ordered TiSi$_{0.5}$Ge$_{0.5}$O$_4$ [Immm]
functional: r2SCAN+D3(BJ)-ATM
electron effective mass: 0.75 mₑ

MnBi$_2$S$_2$Te$_2$ [R3m]
functional: LDA
remark: doubtful
electron effective mass: 0.51 mₑ

InGa$_2$Al$_3$As$_2$P$_4$ [P1]
functional: PBEsol
remark: doubtful
electron effective mass: 0.35 mₑ

Sn4Se3S5 [Cm]
functional: PBE+D3(BJ)
electron effective mass: 0.44 mₑ

ordered In$_{0.6}$Ga$_{0.4}$P$_{0.6}$As$_{0.4}$ [Imm2]
functional: PBEsol
remark: doubtful: the gap is so narrow that the bands may be inverted
electron effective mass: 0.03 mₑ

InB$_5$N$_6$ [P31m]
functional: PBEsol
electron effective mass: 0.95 mₑ

Rb$_2$KScH$_6$ [Fm$\bar{3}$m]
functional: PBE
electron effective mass: 0.82 mₑ

TiSiCO6 [P2]
functional: LDA+U
electron effective mass: 2.72 mₑ

WTeMoO$_9$ [P3m1]
functional: PBEsol
electron effective mass: 0.58 mₑ

ordered MgGe$_{0.5}$Sn$_{0.5}$N$_2$ [Pc]
functional: PBEsol
electron effective mass: 0.20 mₑ

MoSSe [P6$_3$mc], atomically thin sheet, 2 layers
functional: LDA (VWN)
remark: doubtful
electron effective mass: 0.70 mₑ

W$_3$S$_4$Se$_2$ [Cm]
functional: PBE+D3(BJ)
electron effective mass: 0.53 mₑ